r2SCAN meta-GGA run on tetragonal ZrOS [P4/nmm], -1.5% biaxial strain in the (001) plane finished: harmonic average of the effective mass of holes over crystal directions = 0.500 mₑ
GLLB-SC run on rhombohedral Ca2IP [R-3m, #166], +1.2% [11-20] uniaxial strain finished: harmonic average of the effective mass of holes over crystal directions = 0.866 mₑ
DFT (PBEsol) run on orthorhombic Al2InN3 [Cmc21, #36], at the lattice parameters of YAl2N3 finished: harmonic average of the effective mass of holes over crystal directions = 0.539 mₑ
DFT (PBEsol) run on Rb2AgInCl6 double perovskite [Fm-3m], -1% biaxial strain in the (001) plane (remark: doubtful) finished: harmonic average of the effective mass of holes over crystal directions = 0.580 mₑ
PBE+D3(BJ) run on In5Ga3Se6S2 [P3m1], +1.6% uniaxial strain along [0001], other dimensions held finished: harmonic average of the effective mass of holes over crystal directions = 0.250 mₑ, strain energy = 0.619 meV atom⁻¹, stress along the uniaxial loading direction (positive for tension) = 0.524 GPa
DFT (PBE) run on monoclinic GeO6SiSn [P2, #3] (remark: doubtful) finished: harmonic average of the effective mass of holes over crystal directions = 2.426 mₑ
r2SCAN meta-GGA run on monoclinic PbSSeSn [Pm, #6] finished: harmonic average of the effective mass of holes over crystal directions = 0.345 mₑ
WC run on tetragonal O6Pb2SnTi [P4mm, #99] finished: harmonic average of the effective mass of holes over crystal directions = 0.651 mₑ
DFT (PBE) run on orthorhombic IK2MnP [Ima2, #46], under biaxial strain of +2% in the (100) plane (remark: not the ground state; doubtful: the gap is so narrow that the bands may be inverted) finished: harmonic average of the effective mass of holes over crystal directions = 2.401 mₑ
DFT (PBEsol) run on AlN (aluminum nitride), under biaxial strain of -1% in the (10-10) plane finished: harmonic average of the effective mass of holes over crystal directions = 0.639 mₑ
GLLB-SC run on monoclinic Cd3STe5Zn3 [Cm, #8], under biaxial strain of -1% in the (001) plane finished: harmonic average of the effective mass of holes over crystal directions = 0.257 mₑ
DFT (PBEsol) run on tetragonal InN4Sc2Y [I4/mmm, #139], -0.8% [110] uniaxial strain (remark: doubtful) finished: harmonic average of the effective mass of holes over crystal directions = 0.422 mₑ
GLLB-SC run on monoclinic Al2In2S3Se [Pm, #6], under biaxial strain of +1.5% in the (010) plane finished: harmonic average of the effective mass of holes over crystal directions = 0.599 mₑ
revPBE run on clinopyroxene MgGeO3 [C2/c], +4.5% uniaxial strain along [001] finished: harmonic average of the effective mass of holes over crystal directions = 2.286 mₑ
r2SCAN meta-GGA run on tetragonal Al2HfO6Sr [P4/mmm, #123] finished: harmonic average of the effective mass of holes over crystal directions = 0.852 mₑ
PBE+D3(BJ) run on trigonal ordered GaSe0.75S0.25 [P3m1, #156], under biaxial strain of -1% in the (0001) plane finished: harmonic average of the effective mass of holes over crystal directions = 0.282 mₑ, strain energy = 1.961 meV atom⁻¹, ⟨σ∥⟩ (tension positive) = -1.205 GPa
SCAN run on tetragonal AlN2Y [P4/mmm, #123] finished: harmonic average of the effective mass of holes over crystal directions = 0.283 mₑ, isotropic shear modulus μ (Hill approximation) = 141.3 GPa, VRH-averaged elastic modulus E = 337.3 GPa, C11 = 380.9 GPa, C12 = 58.99 GPa
WC run on trigonal C2K2Pd [P-3m1, #164], under biaxial strain of -1.5% in the (10-10) plane (remark: doubtful) finished: harmonic average of the effective mass of holes over crystal directions = 0.677 mₑ
r2SCAN meta-GGA run on orthorhombic O8Si3Ti [Fmm2, #42], at the lattice parameters of GeSi3O8 finished: harmonic average of the effective mass of holes over crystal directions = 1.581 mₑ
rVV10 run on orthorhombic AsB2Ga2N3 [Pmm2, #25], P = 3 GPa finished: harmonic average of the effective mass of holes over crystal directions = 1.180 mₑ
SCAN run on cubic K2TeBr6 (potassium hexabromotellurate) [Fm-3m, #225], P = 2 GPa finished: harmonic average of the effective mass of holes over crystal directions = 0.980 mₑ
GLLB-SC run on CsCl-type CsAu [Pm-3m] finished: harmonic average of the effective mass of holes over crystal directions = 0.327 mₑ
DFT (PBE) run on rhombohedral HLiO6Ta2 [R3, #146] finished: harmonic average of the effective mass of holes over crystal directions = 1.894 mₑ
DFT (PBE) run on monoclinic GeN2OSi [P21, #4], +1.5% equibiaxial strain in (100), other strain components zero finished: harmonic average of the effective mass of holes over crystal directions = 5.186 mₑ, strain energy = 4.295 meV atom⁻¹, ⟨σ∥⟩ (tension positive) = 3.792 GPa
PW91 run on LuYAl2O6 [Fm-3m] finished: harmonic average of the effective mass of holes over crystal directions = 0.737 mₑ
r2SCAN meta-GGA run on rhombohedral LuAlO3 (LuAP) [R3c, #161] (remark: doubtful) finished: harmonic average of the effective mass of holes over crystal directions = 0.922 mₑ
rVV10 run on SnBiSbTe4 [R3m] (remark: doubtful: the gap is so narrow that the bands may be inverted) finished: harmonic average of the effective mass of holes over crystal directions = 0.080 mₑ
rev-vdW-DF2 run on tetragonal PbSe (lead selenide) [I4/mmm, #139] (remark: doubtful) finished: harmonic average of the effective mass of holes over crystal directions = 0.118 mₑ [lab value: PbSe (Fm-3m): hole mass = 0.34 m_e (300 K)]
r2SCAN+rVV10 run on tetragonal PbHfO3 (lead hafnate) [I4/m, #87] finished: harmonic average of the effective mass of holes over crystal directions = 1.153 mₑ
r2SCAN meta-GGA run on RbNaBeF4 [P63], on the lattice of KNaBeF4 (remark: doubtful) finished: harmonic average of the effective mass of holes over crystal directions = 6.054 mₑ
rVV10 run on Sn2BiTaO6 [Pmm2] finished: harmonic average of the effective mass of holes over crystal directions = 1.450 mₑ
DFT (PBEsol) run on orthorhombic CaO6PbTi2 [Pmm2, #25] (remark: doubtful) finished: harmonic average of the effective mass of holes over crystal directions = 1.394 mₑ